{"compound": "6H-MnO₃Sr", "space_group": "P6₃/mmc, no. 194", "method": "r2SCAN+U (on a learned potential's structures, which DFT didn't relax again where its forces were small, with any size correction from that potential's own relaxations)", "diffusion barrier of interstitial hydrogen along the most favourable path [eV]": 0.53}
{"compound": "KMgAl3N4", "space_group": "P-1", "method": "DFT-HSE06", "formation enthalpy [eV atom⁻¹]": -1.12}
{"compound": "RaZn7Sc16O32", "space_group": "Cm", "method": "r2SCANh", "formation enthalpy [eV atom⁻¹]": -3.19}
{"compound": "Bi₂F₄S", "space_group": "R3̄m, no. 166", "method": "r2SCAN+rVV10", "magnetization M [μB per atom]": 0.00}
{"compound": "C₁₆Ca₄Hg₂NaTl", "space_group": "P3̄m1, no. 164", "method": "r2SCAN+rVV10", "weighted surface energy of the Wulff shape [J m-2]": 0.74, "Wulff area fraction of the main facet family [%]": 68, "Wulff shape flatness": 4.52, "crystal elongation from the Wulff construction": 1}
{"compound": "AlBCu₂Li₄S₁₀Sn₂", "space_group": "P222₁, no. 17", "method": "DFT-HSE06", "magnetization M [μB per atom]": 0.00}
{"compound": "Lu5Pt9ZnSn4", "space_group": "I-4", "method": "DFT-r2SCAN", "calculated density [g cm⁻³]": 14.51, "atomisation energy per atom [eV atom⁻¹]": 5.57, "Fermi-level density of states [per eV per atom]": 0.413}
{"compound": "Al₃Nb₂Sc₂", "space_group": "P6/mmm, no. 191", "method": "DFT-r2SCAN", "magnetization M [μB per atom]": 0.00}